DFT results

amorphous In-Ga-Zn oxide (In:Ga:Zn = 10:1:1), O atom (of a hydroxyl; neighbours Zn at 2.08 Å (which has 4 O), In at 2.18 Å (5 O), In at 2.35 Å (6 O); H at 0.985 Å; 0.99 Å from the defect) at interstitial H (charge +1; as a hydroxyl; nearest metals In at 2.5 Å, In at 2.7 Å, Zn at 2.7 Å, In at 2.9 Å and In at 3.1 Å), 1 eV broadening, energy scale calibrated to ZnO's measured peak by r²SCAN with half a core hole (remark: not checked against measurements; a learned potential made the glass) => O K-edge absorption intensity at the top of peak 1 of 2 (as a cross section) 1.27 Mb, peak absorption cross section at the oxygen K edge (2nd peak out of 2) 1.03 Mb
hydrogen-terminated Si(001)-2×1 surface with one antimony atom just beneath the reaction site, reaction H* + H* → H2(g) (recombinative desorption) at neighbouring atoms of two dimers in one row (Si-H and Si-H), 2.36 nm² cell by HSE06-D3(BJ)//r²SCAN+rVV10 (remark: not checked against measurements; its electronic state is in doubt) => energy change of reaction, final state = separated products 1.13 eV, ΔE(ads. products), pre-desorption reaction energy 1.07 eV, product desorption energy 0.07 eV
NaSnS2 (R-3m), r2SCAN structure by HSE06 + Boltzmann transport with a constant mean free path (remark: the same calculation in r2SCAN missed its lab check; the lattice has imaginary phonons at 295 K in one or more functionals; a component's sign depends on the scattering that is assumed; so anisotropic that a polycrystal's value can lie far from the mean) => low-field Hall coefficient R_0 for H ∥ a at T = 295 K 0.664 ×10⁻¹⁰ m³/C, low-field ordinary R_H (295 K, H ∥ c) -3.70 ×10⁻¹⁰ m³/C, orientationally averaged weak-field ordinary Hall coefficient at 295 K -0.790 ×10⁻¹⁰ m³/C
NH2/NH-terminated amorphous Si3N4 (4.3 NH2/nm², 4.3 NH/nm²), reaction [C2H3O2]* + Ru(acac)3 → acac* + [C2H3O2]Ru(acac)2 (Ru(acac)3 = tris(acetylacetonato)ruthenium) at a full inhibitor layer of acetic acid (bound by AcOH + NH2* → C2H3O2* + NH3; 4.3 per nm²), less one molecule per cell,, 1.16 nm² cell, gas at 10 Pa by transition-state theory on optB88-vdW//r²SCAN+rVV10 (remark: not checked against measurements; its edge-sharing tetrahedra may be unusually reactive; one patch of a glass that a learned potential made; the slab has a lower form; with estimated vibrations) => log10[k(250 °C)/s⁻¹] for the adsorbed precursor state reacting -21.8
CH3N(CH2)CH3 adsorbed on W(110) by RPBE//rev-vdW-DF2 (remark: the same calculation in rev-vdW-DF2 missed its lab check) => ΔE_form with CH4, NH3 and H2 gases as the energy reference 2.98 eV
amorphous Ta2O5 surface with an OH density of 4.7 nm⁻², reaction Mo(NMe2)4 → Mo(NMe2)3* + NMe2* (with one of the surface's OH2 pulled off it and onto the Mo in the product's settled form; Mo(NMe2)4 = tetrakis(dimethylamido)molybdenum), 1.27 nm² cell, gas at 10 Pa by transition-state theory on rev-vdW-DF2//r²SCAN+rVV10 (remark: this method missed its lab check on sticking probabilities; an upper limit; crowded by its periodic images; from a constrained structure, not a true saddle; one patch of a glass that a learned potential made; the product can fall back, so it assumes a further step that takes 1 s; the slab has a lower form; with estimated vibrations) => log₁₀ of the net reaction rate per surface site (s⁻¹) at 150 °C, side reactions ignored -1.3, log₁₀ of the net reaction rate per surface site (s⁻¹) at 250 °C, side reactions ignored -3.9, log₁₀ of the net reaction rate per surface site (s⁻¹) at 350 °C, side reactions ignored -5.7, log₁₀ of the net reaction rate per surface site (s⁻¹) at 450 °C, side reactions ignored -7.0
SrNiSn3 (I4mm), r2SCAN structure by LAK + Boltzmann transport with a constant mean free path (remark: not checked against measurements) => transverse Lorentz-force magnetoresistance Δρ/ρ (mean over three axes, B × MFP = 100 T nm) 2.1 %, transverse Lorentz-force magnetoresistance Δρ/ρ (mean over three axes, B × MFP = 1000 T nm) 45 %, orbital Δρ_∥/ρ_0 averaged over three axes at Bℓ = 100 T·nm 1.4 %, orbital Δρ_∥/ρ_0 averaged over three axes at Bℓ = 1000 T·nm 21 %
gas-phase dissociative electron attachment e⁻ + pyrrolidine → NC4H8 + H⁻ by CCSD(T)//ωB97X-D3(BJ) (remark: not checked against measurements) => thermodynamic threshold (T = 0 K) 3.15 eV
copper interstitial in amorphous TeO2, charge 0, mean over cells by r²SCAN+rVV10 on r²SCAN geometries (remark: not checked against measurements; a learned potential made the glass; charge or spin leaves the guest in some cells) => activation barrier for moving 10 Å from the ground-state site 1.29 eV
*CCHCHCHCHO → *CCHCHCHCO + *H over Rh(211) by harmonic transition-state theory on rev-vdW-DF2 (remark: this method missed its lab check on barriers) => log10 k_f(200 °C) in s⁻¹ 8.6, log10 k_f(300 °C) in s⁻¹ 9.4, log10 k_f(400 °C) in s⁻¹ 10.0, log10 k_b (s⁻¹ per site, unit coverages) at 300 °C 5.6
RhAl (Pm-3m), free-standing 0.77 nm thick (111) film, 9 atomic layers, both faces Al-terminated, 300 K, current along [1-21] by RPBE on rescaled r²SCAN geometries (remark: not checked against measurements) => ballistic conductance per unit width G/W 5.62 G₀/nm, ballistic conductance per unit area 0.555 ×10¹⁵ S/m², ballistic conductance per unit area relative to bulk 1.28, conductivity ratio σ/σ_bulk assuming equal, constant relaxation times 1.21
isolated neutral Se–Re diatomic system, lowest electronic state found, relative to the separate atoms by scalar-relativistic CCSD(T) (remark: not checked against measurements; lacks spin-orbit coupling, which matters here) => two-body interaction energy at 1.6 Å separation 10.37 eV, two-body interaction energy at 1.8 Å separation 1.670 eV, two-body interaction energy at 2 Å separation -1.676 eV, two-body interaction energy at 2.2 Å separation -2.774 eV
Si(100)-(2×1), with one F on each dimer atom, Si atom (in Cl2HSi; bonded to H and 2 Cl, and to F of the surface) of reacted SiHCl3 (split into Cl2FHSi (with F from the slab, with no bond to the surface) and Cl (on Si)), coverage 0.85 per nm² by PBEsol ΔSCF on r²SCAN+rVV10 geometries (remark: not checked against measurements; other products may be lower) => Si 2p3/2 CLS (ref. Si bonded to H and 3 Cl in SiHCl3 gas) -0.60 eV
the gas-phase dissociative electron attachment e⁻ + Sc(MeCp) → Sc + MeCp⁻ by PBE0-D3(BJ)//ωB97X-D3(BJ) (remark: not checked against measurements) => thermodynamic threshold (T = 0 K) 2.12 eV
gas-phase dissociative ionization e⁻ + SiMeCl2 → SiCl2 + CH3⁺ + 2 e⁻ by r²SCAN-D4//ωB97X-D3(BJ) (remark: not checked against measurements) => thermodynamic threshold (T = 0 K) 12.28 eV
the reaction SiCl2N(C(CH3)(NCH3))(CH3)* → SiClN(C(CH3)(NCH3))(CH3)* + Cl* on Ni/Si-terminated NiSi(111) by harmonic transition-state theory on rev-vdW-DF2 (remark: this method missed its lab check on barriers) => log10 k_f(200 °C) in s⁻¹ 8.6, log10 k_f(300 °C) in s⁻¹ 9.7, log10 k_f(400 °C) in s⁻¹ 10.4, log10 k_b (s⁻¹ per site, unit coverages) at 300 °C 7.0
hydroxylated α-cristobalite SiO2(101) (single silanols, 4.9 OH/nm²), band of the symmetric N-C stretch of CH3 bonded to N (mixed with the rock of CH3 bonded to N; one mode per cell) at the reacting site after the step O-H* + Mo(NtBu)2(NMe2)2 → O-Mo(NtBu)2(NMe2)* + HNMe2, 1.6 nm² cell by rev-vdW-DF2 (remark: the product may have lower forms) => average bond length for the stretching mode 1.458 Å
clean TiN(100) surface, inhibitor layer of (diethylamino)trimethylsilane (bound by SiMe3(NEt2) → SiC7H18N* + ½ H2), 1.78 nm² cell by RPBE//r²SCAN+rVV10 (remark: r2SCAN+rVV10 missed its lab check on layers' densities and losses; this layer may not form) => saturated surface coverage, with filling stopped when sites run out or the energy gain per further molecule is more than 0.5 eV below that of the first 1.7 molecules per nm²
cubic ZrO2 (111) slab model (space group P-43m, 5 cation layers, no substrate), with 1 HF taken up on each face per 45 Å² cell by one-shot HSE06 on r²SCAN+rVV10 orbitals and geometries (remark: not checked against measurements; the film left that phase as it relaxed, and what it became depends on the search; sensitive to the arrangement of H; the k-mesh can miss a band edge) => ionization energy averaged over both surfaces 8.36 eV, mean electron affinity of the two faces 2.62 eV, calculated electronic band gap (counting any surface states) 5.75 eV
HI* dissociation into H* and I* on O-precovered, Si-terminated tetragonal MoSi2(112) (14.5 O/nm²), 1.24 nm² cell by optB88-vdW//rev-vdW-DF2 (remark: the same calculation in rev-vdW-DF2 missed its lab check on clean surfaces' barriers; the layer has a lower arrangement that the search missed; the surface itself rearranges; may include a further rebuilding of the surface; the clean surface's value is doubtful) => TS energy shift, covered minus clean surface, gas-referenced -0.36 eV
bare Al(111) surface, Mo atom (in Cl4Mo; bonded to 4 Cl, and to 4 Al of the surface) of the adsorbed product of the step MoCl5 → MoCl4* + Cl*, coverage 0.91 per nm² by r²SCAN ΔSCF on r²SCAN+rVV10 geometries (remark: its lab check passed, but had no case like this; its calibration, in a metal, may not carry over; the product may have lower forms; about the mean of a spin-split line; less sure for a transition metal in a compound) => binding energy E_b of the molybdenum 3d5/2 level with respect to the Fermi energy after calibration to one experimental line 227.87 eV
the gas-phase reaction CdI → Cd + I by ωB97M-V//PBE0-D3(BJ) => BDE_298 94.7 kJ mol⁻¹, Δ_rG (298 K, 1 bar) 72 kJ mol⁻¹, Δ_rG (500 K, 1 bar) 56 kJ mol⁻¹, Δ_rG (700 K, 1 bar) 40 kJ mol⁻¹
loss of a C atom from CCHCHCC* to the Ir(211) surface, leaving CCHCHC* + C* by r²SCAN+rVV10//rev-vdW-DF2 (remark: the same calculation in rev-vdW-DF2 missed its lab check; the barrier may be too low, as DFT didn't follow the whole path) => energy barrier for the surface reaction from the adsorbed initial state 1.35 eV
Si adsorbed on Ru(0001), 1.7 Si atoms/nm², most stable site by rev-vdW-DF2 (remark: this method missed its lab check on pure metals) => adsorption energy (Si taken from solid Si, negative if exothermic) -0.99 eV
Ge(100)-(2×1)-H with singly H-terminated dimer atoms, reaction Ge-H* + TiCl4 → Ge-TiCl3* + HCl (ligand exchange on a hydrogen-ended surface), 1.28 nm² cell by transition-state theory on HSE06-D3(BJ)//r²SCAN+rVV10 (remark: not checked against measurements) => base-10 logarithm of the per-site rate (s⁻¹, per free site) of barrier crossing from the gas at 1 Torr and 100 °C -7.1, base-10 logarithm of the per-site rate (s⁻¹, per free site) of barrier crossing from the gas at 1 Torr and 200 °C -5.2, base-10 logarithm of the per-site rate (s⁻¹, per free site) of barrier crossing from the gas at 1 Torr and 300 °C -3.9, base-10 logarithm of the per-site rate (s⁻¹, per free site) of barrier crossing from the gas at 1 Torr and 400 °C -3.0, log10(k/s⁻¹) from the adsorbed state at 100 °C -3.8, log10(k/s⁻¹) from the adsorbed state at 200 °C -0.3
dangling bond on a silicon atom with two Si and one O nearest neighbors, in the vicinity of the HfO2/Si(001) interface, 0.4 Å into the Si from interface 1, the upper (001) face of Si against HfO2, total charge +1, reaction: Si-H + H on an anion → bare Si + H2 by r²SCAN (remark: one path at one site in one model; a doubtful saddle; no saddle lies above both ends; more than one step, with one saddle converged; the same calculation in HSE06 missed its lab check) => forward activation energy 2.21 eV
orthorhombic HfO2 (Pca21, #29), point defect Gd_Hf by r²SCAN with HSE06 band edges + a polaron self-interaction correction (remark: a charge may not be stable; the host's gap may be too narrow; the carriers probably lie mostly on the host's atoms; this method missed its lab check; 4f levels left out) => (-/0) defect level above the top of the valence band 0.80 eV, (-/0) defect level below the bottom of the conduction band 5.29 eV
ZrC (Fm-3m), Ru migration by the vacancy mechanism, on Zr's site, paired with a vacancy of Zr by optB86b-vdW on r²SCAN geometries (remark: not checked against measurements; a lower resting form isn't counted) => solute–vacancy binding energy (positive = attractive) 1.20 eV
gaseous Nb(OMe)2⁻, triplet, anion of: dimethoxoniobium by r²SCAN-D4//ωB97X-D3(BJ) (remark: the singlet is spin-contaminated, so the true gap is probably about twice this) => S–T gap E_singlet − E_triplet (without ZPVE) 0.07 eV
low-density amorphous structure of InGaZnO4 at 5.53 grams per cubic centimetre, Ga atom (bonded to 4 O; 3.53 Å from the defect) at an O vacancy holding one H (charge +1; as H on metal; the missing O was bonded to 1 In and 2 Ga; nearest metals Ga at 1.7 Å, In at 2.2 Å, Ga at 2.5 Å, Zn at 3.0 Å and Ga at 3.5 Å) by r²SCAN (remark: not checked against measurements; a learned potential made the glass; without the cell's charged background, about 0.2 eV higher per unit of positive charge; with the core hole its sign may differ) => initial-state Ga 1s core-level binding energy shift relative to the Ga average in the defect-free film -0.29 eV, ΔE_B(Ga 1s, initial state) with respect to the same site in the defect-free cell 0.01 eV
splitting of Al(CH3)2* into Al(CH3)* and CH3* on the Al3Ti(110) surface with aluminum as the outermost layer by optB88-vdW//rev-vdW-DF2 (remark: the same calculation in rev-vdW-DF2 missed its lab check; no saddle, as the path falls straight to the products; the top lies below the separated reactants or products) => energy of the highest point on the proposed path relative to the adsorbed reactant 0.05 eV
hydrolytic cleavage of the tantalum–oxygen bond of the Ta2O5 model compound TaO(OH)2-OTaO(OH)2 by H3O⁺ in aqueous acid, 2 further explicit waters, etchant at 1 mol/L, hydrolysis by ωB97M-V/SMD//B3LYP-D4 (remark: this method missed its lab check; includes the metal's uptake of water; the metal may hold too few waters; forms with a further bridge, which can be much lower, were left out) => ΔG of the reactant complex vs. separated reactants (25 °C) -63.2 kJ mol⁻¹, ΔG(separated reactants → TS) at 25 °C for Ta–O rupture 5.3 kJ mol⁻¹, ΔG(separated reactants → product complex) at 25 °C -31.9 kJ mol⁻¹